Calculated properties

* cubic rocksalt (B1) GaN with zinc and germanium substituting 8.33% and 8.33% of the cations, respectively, no applied stress, one SQS realization with cell contents Ga₄₀Zn₄Ge₄N₄₈: r2SCAN+rVV10 ECN of N 5.9, mean bond length of nitrogen atoms 2.102 Å